{"formula": "Pnma ZrGe(001) on P-3m1 HfTe2(0001)", "xc": "r2SCAN+rVV10", "work per unit area to separate the interface into two free surfaces [J/m²]": 0.89, "minimum distance across the interface d_min [Å]": 2.85, "Φ(ZrGe) − Φ(HfTe2) [eV]": -0.91}
{"formula": "Al(111) on HfSi2(101) (C49 structure)", "xc": "r2SCAN+rVV10", "reversible work per unit area to separate the interface into two free surfaces [J/m²]": 2.17, "work of adhesion (capped at twice the metal surface energy) [J/m²]": 2.06, "wetting angle [°]": 0, "vertical distance across the interface [Å]": 1.84}
{"formula": "C2/c Ta6S(100) on Pca21 ZrO2(110)", "xc": "r2SCAN+rVV10", "remark": "this method failed a lab check: work of separation", "work per unit area to separate the interface into two free surfaces [J/m²]": 2.21}
{"formula": "tetragonal AgYTe2(100) on a monoclinic ZnWO4(010) substrate", "xc": "r2SCAN+rVV10", "work per unit area to separate the interface into two free surfaces [J/m²]": 0.44, "minimum distance across the interface d_min [Å]": 2.29, "interface dipole [eV]": 1.26}
{"formula": "cubic Pd16S7(110) on a tetragonal NiF2(100) substrate", "xc": "r2SCAN+rVV10", "remark": "this method failed a lab check: work of separation", "work per unit area to separate the interface into two free surfaces [J/m²]": 0.81}
{"formula": "cubic TiPtSn(110) on a cubic Cu3NbS4(110) substrate", "xc": "r2SCAN+rVV10", "work per unit area to separate the interface into two free surfaces [J/m²]": 1.58, "minimum distance across the interface d_min [Å]": 2.26, "interface dipole [eV]": -1.45}
{"formula": "α-Al(110) on a cubic V3Sb(110) substrate", "xc": "r2SCAN+rVV10", "work per unit area to separate the interface into two free surfaces [J/m²]": 4.57, "minimum distance across the interface d_min [Å]": 2.46, "Φ(Al) − Φ(V3Sb) [eV]": 0.41}
{"formula": "L12 NbRh3(110) on a monoclinic TiS3(10-1) substrate", "xc": "r2SCAN+rVV10", "remark": "this method failed a lab check: work of separation", "work per unit area to separate the interface into two free surfaces [J/m²]": 2.96}
{"formula": "bcc Nb(110) on a rhombohedral B6As(01-12) substrate", "xc": "r2SCAN+rVV10", "remark": "this method failed a lab check: work of separation", "work per unit area to separate the interface into two free surfaces [J/m²]": 3.98}
{"formula": "Ag(001) coating on CaF2(111)", "xc": "r2SCAN+rVV10", "remark": "this method failed a lab check: a work of adhesion's change between two substrates", "reversible work per unit area to separate the interface into two free surfaces [J/m²]": 0.41, "work of adhesion (capped at twice the metal surface energy) [J/m²]": 0.41, "wetting angle [°]": 133}
{"formula": "P-3m1 MgBe2N2(0001) on Pnma LaInO3(110)", "xc": "r2SCAN+rVV10", "work per unit area to separate the interface into two free surfaces [J/m²]": 0.94, "minimum distance across the interface d_min [Å]": 1.65, "interface dipole [eV]": 0.15}
{"formula": "rhombohedral GeTe(11-20) on an orthorhombic Zn2SnO4(010) [spinel (110)] substrate", "xc": "r2SCAN+rVV10", "work per unit area to separate the interface into two free surfaces [J/m²]": 1.39, "minimum distance across the interface d_min [Å]": 1.92, "interface dipole [eV]": 0.56}
{"formula": "tetragonal MgSiAs2(110) on a tetragonal ZnSnP2(110) substrate", "xc": "r2SCAN+rVV10", "reversible work per unit area to separate the interface into two free surfaces [J/m²]": 1.08, "closest atomic contact across the interface [Å]": 2.27, "interface dipole [eV]": -0.26}
{"formula": "cubic NiAl(110) on an α-Al(110) substrate", "xc": "r2SCAN+rVV10", "work per unit area to separate the interface into two free surfaces [J/m²]": 2.90, "minimum distance across the interface d_min [Å]": 2.43, "Φ(NiAl) − Φ(Al) [eV]": 0.73}
{"formula": "Mo(110) coating on C-terminated WC(0001)", "xc": "r2SCAN+rVV10", "reversible work per unit area to separate the interface into two free surfaces [J/m²]": 8.35, "work of adhesion (capped at twice the metal surface energy) [J/m²]": 6.74, "wetting angle [°]": 0, "vertical distance across the interface [Å]": 1.43}
{"formula": "Ia-3 Lu2O3(100) on P63mc CdSe(11-20)", "xc": "r2SCAN+rVV10", "work per unit area to separate the interface into two free surfaces [J/m²]": 1.10, "minimum distance across the interface d_min [Å]": 2.08, "interface dipole [eV]": -1.36}